amorphous In-Ga-Zn-O (In:Ga:Zn = 2:3:1), Ga atom (bonded to 4 O at 1.84 to 1.94 Å), pristine structure from quench run 5
functional: LAK on r2SCAN geometries
remark: such values missed their lab check; a learned potential made the glass
quadrupole coupling C_Q of ⁷¹Ga: 22.4 MHz